| formula | symmetry | system | functional | remark | result |
|---|---|---|---|---|---|
| single interstitial In atom in a-Zn₂SiO₄ | - | q = +3 e, averaged over the simulation cells | r2SCAN | a learned potential made the glass | Bader atomic charge of In at the TS of the hop 1.99 e; M_tot (migration transition state) 0.0 μB; nearest-neighbor distance of In at the transition state of migration 2.00 Å; deformation energy of the glass at the diffusion transition state 7.42 eV |
| reaction Ni(CO)₃(OH₂)(g) → Ni(CO)₃(g) + H₂O(g) | - | - | CCSD(T)//ωB97X-D3(BJ) | not checked against measurements; some of this molecule's thresholds have a large triples correction | bond dissociation energy at 0 K 0.33 eV |
| Si-Si bond-breaking attack of HF₂⁻(aq) on the SiF₃-SiH₂OH cluster model of silicon | - | 3 additional explicit H₂O, etchant at 1 mol L⁻¹, associative reaction path | ωB97M-V/C-PCM//B3LYP-D4 | this method missed its lab check | relative Gibbs energy of the pre-reactive complex (25 °C, separated reactants as zero) 1.7 kJ/mol; Gibbs free energy change at 25 °C from the separated reactants to transition state 1 (Si-F bond-forming step) 8.4 kJ/mol; free-energy difference at 25 °C (first intermediate, an adduct, minus separated reactants) -26.7 kJ/mol; free energy of the second transition state (Si–F bond formation and hydrogen transfer) with respect to the isolated reactants at 25 °C -1.5 kJ/mol; relative free energy at 25 °C of the adduct formed as the second intermediate, with the sum of the isolated reactants set to zero -9.4 kJ/mol; ΔG(TS3) vs. separated reactants, Si–Si bond breaking, T = 25 °C 24.6 kJ/mol |
| bare Mo(110) | - | surface Mo atom (bonded to 10 Mo, and to 2 C and Mg of the adsorbate; 0.1 Å above the adsorbate-free surface's top heavy atom; one of 2 alike) beside intact adsorbed MgCp2, coverage 0.89 per nm² | r2SCAN+rVV10 | partly dissociated, with a bond stretched by over 18% | length of the shortest molybdenum–molybdenum bond 2.68 Å; longest Mo–Mo bond 3.25 Å; shortest Mo(surface)–C(adsorbate) bond length 2.44 Å; d_max(Mo–C) to the adsorbate 2.55 Å; bond length between surface Mo and adsorbate Mg 2.97 Å |
| cubic BN (F-43m) with Se on 3.12% of the N sites (2.7×10²¹ cm⁻³) | - | periodic array of neutral dopants, at the undoped r2SCAN lattice, no spin-orbit coupling | HSE06 on r2SCAN geometries | not checked against measurements | change in energy with doping of the lowest level arising from valence band edge splitting -1.234 eV; spectral weight of the lowest VBM-derived level 10 %; energy of the second-lowest VBM-derived level in the doped crystal relative to the undoped VBM 0.167 eV; spectral weight of the second-lowest VBM-derived level 88 % |
| Ta(110) (clean surface) | - | C atom (in C6H14NSi; bonded to 3 H and C; one of 4 alike) of reacted SiH3(NiPr2) (split into C6H14NSi (on Ta) and 3 × H (on Ta)), at a coverage of 0.81/nm² | r2SCAN ΔSCF on r2SCAN+rVV10 geometries | not checked against measurements; other products may be lower | ΔBE_initial(C 1s) vs C bonded to 3 H and C in gas-phase SiH₃(NiPr₂) (adsorbate-free surface WF added) 0.66 eV |
| α-cristobalite SiO₂(101) at a hydroxyl coverage of 4.9 nm⁻² (one OH per silanol Si) | - | reaction O-SiMeCl2* + NH3 → O-SiMeCl(NH2)* + HCl (co-reactant's ligand exchange; following O-H* + SiMeCl3 → O-SiMeCl2* + HCl; the grafted Si is bonded to one O of the surface), 1.63 nm² surface cell | transition-state theory on HSE06-D3(BJ)//r2SCAN+rVV10 | r2SCAN+rVV10 missed its lab check on barriers; the products lie above the transition state | log10(k/s⁻¹) from the adsorbed state at 300 °C 3.7; log10(k/s⁻¹) from the adsorbed state at 400 °C 4.7 |
| Ni/Si-terminated NiSi(010) with one Si atom in the outermost plane replaced by Zr | - | b < a < c setting | rev-vdW-DF2 | this method missed its lab check on pure metals | substitution energy of Zr for Si relative to bulk Zr and bulk Si -0.32 eV; seg. energy (ref. like site at depth 5.0 Å, negative favors this site) -1.24 eV |
| Ge₄Se₃S | P-1, No. 2 | gold at an interstitial site, atomically ordered alloy | HSE06 | a lower state may be missing; a further charge may be stable; this method missed its lab check | maximum stable charge state 1 e; lowest value of q among the stable charge states 0.00 e |
| tetragonal STO | I4/mcm, No. 140 | gold on the titanium site, charge -2, spin 1/2, about C1 symmetry, nucleus: Au with 6 O at 2.09 to 2.33 Å, part of the defect and with the most spin | HSE06 | transition-metal guests' couplings missed their lab check; this charge is never the stable one; some of the distortion may be the host's own; the orbital term is left out, and may be large | ¹⁹⁷Au isotropic hyperfine coupling constant -177 MHz; ¹⁹⁷Au hyperfine anisotropy parameter (A_∥ − a_iso)/2 -26.0 MHz |
| cubic yttria | - | silicon–nitrogen complex (Si_Y–N_O), charge -2, on the Y site with 6 O at 2.25 to 2.33 Å, atom: Si with 1 N at 1.72 Å, 2 O at 1.73 to 1.75 Å and 3 Y at 2.88 to 3.00 Å, part of the defect | PBEsol ΔSCF on r2SCAN geometries | such values missed their lab check; the frozen core may make Si's shifts 10 to 20% too large | Si 2p core-level shift with respect to Si_Y in the +1 charge state -2.64 eV |
| hydroxylated m-HfO₂(-111) surface (OH coverage: 2.3 nm⁻² terminal, 2.3 nm⁻² bridging) | - | those unreacted O-H bonds that were held in place (3 per cell) around the step O-H* + WF6 → O-WF5* + HF, 1.3 nm² supercell | finite-field PBEsol | not checked against measurements; other bonds also changed, which the equation doesn't show; the product may have lower forms; each bond is taken as a local mode | total infrared stretching intensity after the reaction step, polarised perpendicular to the surface 64 km/mol |
| aqueous cleavage of the Si-H bond of Si(CH3)3-H (a cluster model of hydrogen-rich SiC or SiCO) by F⁻ | - | 3 additional explicit H₂O, etchant at 1 mol L⁻¹, associative reaction path | LC-ωPBE-D3(BJ)/SMD//B3LYP-D4 | this method missed its lab check | relative Gibbs energy of the pre-reactive complex (25 °C, separated reactants as zero) 27.4 kJ/mol; Gibbs free energy change at 25 °C from the separated reactants to transition state 1 (Si-F bond-forming step) 112.2 kJ/mol; free-energy difference at 25 °C (first intermediate, an adduct, minus separated reactants) 108.3 kJ/mol; Gibbs energy of the Si–H cleavage transition state (TS2) at 25 °C measured from the reactants at infinite separation 115.6 kJ/mol; free energy of intermediate 2, with the bond cleaved and a new group on the centre, relative to the isolated reactants at 25 °C 87.8 kJ/mol; Gibbs free energy change at 25 °C from the isolated reactants to the third transition state (transfer of hydrogen) 103.2 kJ/mol |
| one Mo adatom at the triangular-microfaceted B step of the Zr(0001) surface | - | - | RPBE | the adatom is metastable, as it's lower once it enters or rearranges the surface; the program warned about an electronic state; the slab's magnetism may be an artefact | relative energy of the lower-edge step site (terrace = 0) -1.211 eV |
| transition state for diffusion of C into the Ni-terminated δ-Ni2Si(100) surface | - | b < a < c, C coverage 1.9 nm⁻², between the lowest-energy site at depth ≤ 2.15 Å and that at 2.15–4.3 Å | rev-vdW-DF2 | the saddle leads to a state with a displaced host atom | frozen-host vibration frequency of the carbon atom for the softer of its two modes transverse to the path 522 cm-1; larger of the two carbon normal-mode frequencies transverse to the reaction path with the host immobilized 781 cm-1 |
| bixbyite indium(III) oxide | Ia-3, No. 206 | zinc–titanium complex (Zn_In–Ti_In), charge +1, spin 1/2, on the In site with 6 O at a mean 2.19 Å and the In site with 6 O at a mean 2.19 Å, about C1 symmetry, nucleus: O with 3 In at 2.16 to 2.26 Å, with the most spin | r2SCAN on HSE06 geometries | a lower, rearranged state exists | nuclear quadrupole coupling constant of ¹⁷O -10.5 MHz; net unpaired spin inside the atomic Voronoi polyhedron 0.706 electrons |
| Ge monovacancy in the vicinity of the Si₀.₅Ge₀.₅(001)/SiO₂ interface with Si₀.₅Ge₀.₅ epitaxially strained to Si | - | Si₀.₅Ge₀.₅ side of interface 2, d = 6.2 Å, NN = 2 Ge + 2 Si | HSE06 | one site in one model | net spin magnetic moment in charge state 0 0.00 μB; shortest Si-Ge distance across the vacancy in charge state 0 2.82 Å |
| initially bare Ru(10-10), after adsorbing 6.5 H per nm² | - | 0.92 nm² cell | r2SCAN+rVV10 | from a provisional projection; its electronic state is in doubt; r2SCAN+rVV10's magnetism here may be an artefact | ICOHP(H-Ru), mean for added H bonded to 2 Ru -2.13 eV; mean BO(H–Ru) by ICOBI, added H bonded to 2 Ru 0.33 |
| GaSb(110) at zero adsorbate coverage | - | etch step (*Sb)2(*SbF)GaF → the surface without it + GaF(g) (GaF leaving; once the site has reacted with 1 F2), surface unit cell of 1.58 nm² | r2SCAN+rVV10 | it's only for a move to another site; the saddle may be that of another motion | ΔE_ZPE for the activation barrier -0.04 eV |
| wurtzite AlN containing 8.33 at.% antimony relative to total cations | - | σ = 0, Al₄₄Sb₄N₄₈ SQS (one configuration), lowest path found for P reversal of 48 f.u., no constraint on the path | r2SCAN+rVV10 | the saddle is unconfirmed | saddle-point volume per cation site 22.08 Å^3; (c/a)_TS 1.643; theoretical VBM–CBM gap (at the transition state) 0.92 eV |
| indium zinc oxide (amorphous, 1 In per 2 Zn) | - | O atom (bonded to 3 In and 1 Zn; to 2 In and 1 Zn without the defect; 2.41 Å from the defect) at an O vacancy holding two H (charge +2; as one H on metal and a hydroxyl; the missing O was bonded to 2 In and 1 Zn; nearest metals Zn at 1.9 Å, In at 2.0 Å, In at 2.0 Å, In at 3.2 Å and Zn at 3.9 Å) | r2SCAN | not checked against measurements; a learned potential made the glass; without the cell's charged background, about 0.2 eV higher per unit of positive charge; with the core hole its sign may differ | O 1s binding energy shift without final-state effects, relative to the O average in the defect-free film 0.65 eV; defect-induced initial-state shift in the O 1s binding energy of the same atom 0.80 eV |
| indium zinc oxide (amorphous, 1 In per 1 Zn) | - | O atom (neighbours In at 2.02 Å (which has 5 O), In at 2.05 Å (5 O), Zn at 2.09 Å (5 O), Zn at 2.33 Å (5 O); 2.54 Å from the defect) at an O vacancy (charge +2; the missing O was bonded to 3 In and 1 Zn; nearest metals Zn at 1.8 Å, In at 2.5 Å, In at 2.7 Å, In at 2.7 Å and Zn at 3.0 Å) | r2SCAN ΔSCF | not checked against measurements; a learned potential made the glass; includes a lasting rearrangement of the glass; without the cell's charged background, about 0.2 eV higher per unit of positive charge | O 1s core-level binding energy shift relative to the O average in the defect-free film -0.49 eV |
| HZO | Pc, No. 7 | manganese on the hafnium site, polar orthorhombic phase, Hf and Zr in alternate (001) planes, charge 0, spin 3/2, about C1 symmetry, nucleus: O with 1 Mn at 2.05 Å, 2 Zr at 2.15 to 2.41 Å and 1 Hf at 2.29 Å, 2.05 Å from the atom with the most spin | PBEsol on HSE06 geometries | - | isotropic ¹⁷O HFCC 0.73 MHz; uniaxial hyperfine constant b of the oxygen-17 nucleus (A∥ = a + 2b) 2.02 MHz; nuclear quadrupole coupling constant of ¹⁷O -2.88 MHz; net unpaired spin inside the atomic Voronoi polyhedron 0.003 electrons |
| one adsorbed Au atom on an Ag(100) substrate | - | - | transition-state theory on RPBE with r2SCAN+rVV10's prefactor | the same calculation in r2SCAN+rVV10 missed its lab check on barriers | per-path rate constant for hopping in the lowest-barrier direction at 25 °C 17000 s⁻¹; per-path rate constant for hopping in the lowest-barrier direction at 100 °C 700000 s⁻¹; per-path rate constant for hopping in the lowest-barrier direction at 250 °C 5e+07 s⁻¹; per-path rate constant for hopping in the lowest-barrier direction at 400 °C 5.3e+08 s⁻¹ |
| AlH₂(CH₃)* → AlH₂* + CH₃* on Al-terminated NiAl(100) | - | - | harmonic transition-state theory on rev-vdW-DF2 | this method missed its lab check on barriers; no saddle was found on the path | log10 k_fwd (s⁻¹) at 200 °C 6.1; log10 k_fwd (s⁻¹) at 300 °C 7.3; log10 k_fwd (s⁻¹) at 400 °C 8.2; log10 of the site-normalized backward rate constant in s⁻¹ at unit coverages, 300 °C 6.4; base-10 logarithm of the reactive sticking coefficient at 300 °C 0.0 |
| amorphous indium gallium zinc oxide with an atomic ratio of In:Ga:Zn = 3:1:1 | - | O atom (bonded to 3 In and 1 Zn; 2.91 Å from the defect) at an O vacancy holding one H (charge -1; as H on metal; the missing O was bonded to 2 In and 2 Zn; nearest metals Zn at 1.9 Å, In at 2.2 Å, In at 2.3 Å, Zn at 2.3 Å and Zn at 3.0 Å) | r2SCAN | such values missed their lab check; a learned potential made the glass; it may ionize in a larger cell; metals trap two of the electrons, and in HSE06 such forms are almost never as stable as charge +1 | ¹⁷O QCC (C_Q) 2.33 MHz; EFG tensor asymmetry 0.69 |
| scission of surface-bound Ru(C₂H₄)Cl(CO)₃ into surface-bound RuCl(CO)₃ and C₂H₄ on the Al/Ru termination of RuAl(110) | - | - | harmonic transition-state theory on rev-vdW-DF2 | this method missed its lab check on barriers; no saddle was found on the path | log10 of the site-normalized backward rate constant in s⁻¹ at unit coverages, 300 °C 4.0 |
| [Ce(C₃H₂O₄)₂(H₂O)₄]⁰(aq) | - | square antiprismatic, singlet, ligand bound by 4 carboxyl O; ligand, in any protonation state: malonate | B3LYP-D4/C-PCM with 12 explicit outer waters | - | mean Ce–O_carboxyl distance 2.302 Å; average Ce–OH₂ bond length 2.487 Å; number of solute–outer water hydrogen bonds with the solute as donor 7; number of solute–outer water hydrogen bonds with the solute as acceptor 6 |
| wurtzite CdSe (P63mc) with Cl on 1.39% of the Se sites (2.4×10²⁰ cm⁻³) | - | periodic array of neutral dopants, at the undoped r2SCAN+rVV10 lattice, no spin-orbit coupling | TASK on r2SCAN geometries | not checked against measurements | Fermi velocity relative to that of the undoped band, corrected for supercell zone folding 0.99; spectral weight of the unfolded band at the Fermi surface 98 %; Cl character of the band at the Fermi surface 0.6 %; fraction of the band on the replaced host atom prior to doping, at the Fermi surface 0.6 % |
| aniline adsorbed on amorphous Si3N4 with 4.3 F and 4.3 NH per nm² | - | 0.86 intact molecules per nm² | rev-vdW-DF2//r2SCAN+rVV10 | not checked against measurements; one small patch, and a learned potential made the glass; the surface is metastable, as it has a lower form | energy of adsorption, negative when adsorption is favorable -0.84 eV |
| (Zn, Ti) co-doped layered hexagonal GaN with 8.33% Zn and 8.33% Ti on the cation sites, layers held flat | - | pinned to the wurtzite polymorph's (0001) surface mesh, biaxial in-plane strain of +2%, cation disorder from a single Ga₄₀Zn₄Ti₄N₄₈ SQS | HSE06 on r2SCAN+rVV10 geometries | not checked against measurements | total energy difference with respect to the wurtzite-phase film 380.9 meV per formula unit |
| gas-phase dissociative ionization e⁻ + HfCp(OH)2 → HfCp(OH)⁺ + OH + 2 e⁻ | - | - | CCSD(T)//ωB97X-D3(BJ) | not checked against measurements | E_th (thermochemical, 0 K) 11.63 eV |